Simulation summary

At the r²SCAN level, Li4Mn3O6 in P1 shows a total magnetic moment per atom of 0.00 μB/atom.
At the PBE0 level, orthorhombic Na2FBr in No. 59 ((100) plane strained biaxially by -2.4%) shows a calculated band gap of 5.50 eV.
According to PET-OMat-S (machine-learned potential), monoclinic ZrSc5N6 in No. 12 has an atomic volume of 11.6 Å³/atom.
At the PW91 level, tetragonal CdTi4P4S in No. 139 shows a density of states N(E) averaged over approximately EF ± 0.2 eV of 0.760 states/eV per atom.
At the MACE-MPA-0 (machine-learned potential) level, tetragonal CsGeI2Br in No. 123 (remark: without LO-TO splitting) shows a highest phonon wavenumber at q = 0 (without LO–TO splitting) of 63 1/cm.
According to HSE06@PBE, zinc-blende ZnO ((111) plane strained biaxially by +1%) has a calculated direct gap Eg,dir of 2.291 eV. Experimentally, unstrained ZnO (zinc blende, F-43m) has a band gap of 3.27 eV.
According to MS2, trigonal Pd4Au3Ag2Cd3 in No. 164 (remark: doubtful: it includes the strain energy of another functional's geometry) has a heat of formation of -0.22 eV atom⁻¹.
At the GGA-PBE level, a nanosheet of SnPtS4 shows a VBM depth below vacuum of 6.06 eV.
According to GFN1-xTB (tight binding), simple cubic germanium has a stiffness matrix element C44 of 23.61 GPa, an isotropic Poisson ratio (VRH) of 0.369, a longitudinal wave velocity of the polycrystalline aggregate of 4.762 km/s, an isotropic aggregate VS of 2.171 km/s and a θD^el of 269.2 K. Experimentally, Ge (Fd-3m) has a longitudinal speed of sound of 5.5 km/s (single crystal) and a transverse speed of sound of 3.1 km/s (293 K). Experimentally, Ge (diamond cubic, Fd-3m) has a Poisson's ratio of 0.278 (125 to 375 K). Experimentally, Ge (diamond, Fd-3m) has a Debye temperature of 374 K (300 K).
At the PBE+D3(BJ) level, hexagonal NbMoS4 in No. 187 (+0.75% axial strain in the [11-20] direction) shows an atomic volume of 18.0 Å³/atom.
At the GGA-PBE level, trigonal ordered Cd0.5Zn0.5O in No. 156 ((0001) plane strained biaxially by -1%) shows a total energy per atom referenced to zero strain of 1.362 meV per atom and an average in-plane stress (tensile positive) of -1.421 GPa.
At the rev-vdW-DF2 level, monoclinic Nb2VRe in No. 10 (+2% axial strain in the [010] direction) shows a density of states N(E) averaged over approximately EF ± 0.2 eV of 0.762 states/eV per atom and a ⟨vF⟩ of 4.927 10⁵ m/s.
At the HSE06@PBE level, orthorhombic GaAlAsSb in No. 25 (remark: doubtful: the step to a band edge, which was taken from another method's bands, may not hold here) shows a calculated direct gap Eg,dir of 0.911 eV.
At the PET-OMat-S (machine-learned potential) level, Lu5Sn3 in P63/mcm shows an atomic volume of 26.5 Å³/atom.
At the r²SCAN level, tetragonal Sr2HfPbO6 in No. 83 shows an average electron effective mass of 0.36 mₑ.
At the rSCAN level, tetragonal Hf2ZrCN2 in No. 139 shows a density of states N(E) averaged over approximately EF ± 0.2 eV of 0.239 states/eV per atom.